{"compound": "tetragonal Ni2 Si2 Tb1", "space_group": "I4/mmm", "method": "r2SCAN", "remark": "4f moments left out", "magnetic moment [μB per atom]": 0.00}
{"compound": "stibioclaudetite (SbAsO3)", "space_group": "P21/c", "method": "HSE06+D3", "magnetic moment [μB per atom]": 0.00}
{"compound": "rutile TiO2", "space_group": "P42/mnm", "method": "r2SCAN+rVV10", "magnetic moment [μB per atom]": 0.00}
{"compound": "rhombohedral Fe6 Ga1", "space_group": "R-3m", "method": "r2SCAN+rVV10", "magnetic moment [μB per atom]": 2.16}
{"compound": "tetragonal As2 Ca1 Ce1 O8", "space_group": "I-4m2", "method": "r2SCAN+rVV10", "magnetic moment [μB per atom]": 0.00}
{"compound": "rock-salt yttrium phosphide", "method": "r2SCAN+rVV10", "magnetic moment [μB per atom]": 0.00}
{"compound": "rhombohedral Ga1 Hg1 Sb1 Te1", "space_group": "R3m", "method": "HSE06", "magnetic moment [μB per atom]": 0.00}
{"compound": "B2 NiAl", "space_group": "Pm-3m", "method": "r2SCAN", "magnetic moment [μB per atom]": 0.00}
{"compound": "monoclinic Bi4 La2 O9", "space_group": "C2", "method": "HSE06", "magnetic moment [μB per atom]": 0.00}
{"compound": "SrLaMnNbO6", "space_group": "Pc", "method": "r2SCAN", "magnetic moment [μB per atom]": 0.00}
{"compound": "monoclinic As4 Ba3 Zn2", "space_group": "C2/m", "method": "r2SCAN+rVV10", "magnetic moment [μB per atom]": 0.00}
{"compound": "monoclinic O9 Ta3 Y1", "space_group": "P21/m", "method": "r2SCAN+rVV10", "magnetic moment [μB per atom]": 0.00}
{"compound": "hexagonal calcium hexaaluminate", "space_group": "P63mc", "method": "r2SCAN", "magnetic moment [μB per atom]": 0.00}
{"compound": "tetragonal Hf2 Ni1", "space_group": "I4/mcm", "method": "r2SCAN", "magnetic moment [μB per atom]": 0.00}
{"compound": "monoclinic La1 Sc3 Te6", "space_group": "P21/m", "method": "HSE06", "magnetic moment [μB per atom]": 0.00}
{"compound": "rhombohedral Ge3 Te4", "space_group": "R-3m", "method": "r2SCAN", "magnetic moment [μB per atom]": 0.00}
{"compound": "orthorhombic Ce2 Ga1 Pt1", "space_group": "Amm2", "method": "r2SCAN", "magnetic moment [μB per atom]": 0.00}
{"compound": "CaSc2O4", "space_group": "Pmmn", "method": "r2SCAN", "magnetic moment [μB per atom]": 0.00}
{"compound": "monoclinic As1 Ge2 Te4", "space_group": "C2/m", "method": "r2SCAN+rVV10", "magnetic moment [μB per atom]": 0.00}
{"compound": "filled skutterudite SrFe4Sb12", "method": "r2SCAN", "magnetic moment [μB per atom]": 0.00}
{"compound": "KIn5S8", "space_group": "C2/m", "method": "r2SCAN+rVV10", "magnetic moment [μB per atom]": 0.00}
{"compound": "cubic Al1 Bi4 In3", "space_group": "P-43m", "method": "HSE06", "magnetic moment [μB per atom]": 0.00}
{"compound": "orthorhombic Cd1 Hg2 S2 Se1", "space_group": "Imm2", "method": "r2SCAN+rVV10", "magnetic moment [μB per atom]": 0.00}
{"compound": "rhombohedral Pt3 Se4", "space_group": "R-3m", "method": "rev-vdW-DF2", "magnetic moment [μB per atom]": 0.00}
{"compound": "tetragonal O1 Te1 Zr1", "space_group": "P4/nmm", "method": "HSE06+D3", "magnetic moment [μB per atom]": 0.00}
{"compound": "tetragonal Al1 Cd1 In1 Te4", "space_group": "I-4", "method": "HSE06+D3", "magnetic moment [μB per atom]": 0.00}
{"compound": "monoclinic F7 Pa1 Rb2", "space_group": "C2/c", "method": "r2SCAN", "magnetic moment [μB per atom]": 0.00}
{"compound": "tetragonal Ga2 Se5", "space_group": "I4/m", "method": "r2SCAN", "magnetic moment [μB per atom]": 0.00}
{"compound": "cubic Cs1 N2 Nb1", "space_group": "Fd-3m", "method": "r2SCAN", "magnetic moment [μB per atom]": 0.00}
{"compound": "Sc6Zr2N", "space_group": "C2/c", "method": "r2SCAN", "magnetic moment [μB per atom]": 0.34}
{"compound": "cubic Au1 O1 Ti3", "space_group": "Pm-3m", "method": "r2SCAN", "magnetic moment [μB per atom]": 0.38}
{"compound": "ceria (CeO2)", "method": "r2SCAN+U", "magnetic moment [μB per atom]": 0.00}